According to r²SCAN+U, Ba₂Cr₂Ti₄O₁₃ [C2/m] has a calculated Kane parameter Ep for the transition across the lowest direct bandgap of 0.00 eV, a calculated absorption onset relative to the band gap of 0.34 eV, a birefringence at 589 nm of 0.166 and an index of refraction n for 589 nm light of 2.37.
According to r²SCAN, GdCuS₂ [P2₁/c] has a calculated Kane parameter Ep for the transition across the lowest direct bandgap of 1.12 eV.
At the r²SCAN level, Mg₂ZnTe₃ [Cmc2₁] shows a calculated Kane parameter Ep for the transition across the lowest direct bandgap of 13.43 eV.
According to r²SCAN, AlGeO₃ [P3̄1m] (gap: HSE06, wavelength: 171, thickness: 500) has a calculated Kane parameter Ep for the transition across the lowest direct bandgap of 3.69 eV.
According to r²SCAN, Cu₂HgGeSeS₃ [Cm] has a calculated Kane parameter Ep for the transition across the lowest direct bandgap of 2.55 eV.
At the r²SCAN level, ferroelectric LiTaO₃ [R3c] (gap: HSE06, wavelength: 589, thickness: 500) shows a calculated Kane parameter Ep for the transition across the lowest direct bandgap of 0.44 eV.
According to r²SCAN+U, NaFeO2 [P41212] has a calculated Kane parameter Ep for the transition across the lowest direct bandgap of 0.12 eV, a calculated absorption onset relative to the band gap of 0.05 eV, a birefringence at 589 nm of 0.032 and an index of refraction n for 589 nm light of 2.01.
According to r²SCAN, chalcopyrite InGaP₂ (gap: HSE06, wavelength: 589, thickness: 500) has a calculated Kane parameter Ep for the transition across the lowest direct bandgap of 7.53 eV.
At the r²SCAN level, Gd₃InO₆ [Ia3̄] (gap: HSE06, wavelength: 589, thickness: 500) shows a calculated Kane parameter Ep for the transition across the lowest direct bandgap of 1.21 eV.
According to r²SCAN, MgHfN₂ [I4₁/amd] has a calculated Kane parameter Ep for the transition across the lowest direct bandgap of 0.00 eV.
According to r²SCAN, NdSb₃Te₆ [P2₁/m] (remark: 4f levels left out) has a calculated Kane parameter Ep for the transition across the lowest direct bandgap of 0.01 eV.
According to r²SCAN, m-ZrO₂ (gap: HSE06, wavelength: 589, thickness: 500) has a calculated Kane parameter Ep for the transition across the lowest direct bandgap of 0.52 eV.